| formula | functional | resistivity times mean free path along worst axis [×10⁻¹⁶ Ω m²] |
|---|---|---|
| WC-type VN | r2SCAN meta-GGA | 75.7 |